Simulation summary

KBa<sub>3</sub>La<sub>4</sub>V<sub>8</sub>O<sub>24</sub> [P4/mmm, #123] by r2SCAN meta-GGA -> volume per atom 12 Å³ per atom
Mg<sub>3</sub>Zn<sub>2</sub>O<sub>5</sub> (magnesium zinc oxide) [C2/m, #12] by r2SCAN meta-GGA -> volume per atom 9 Å³ per atom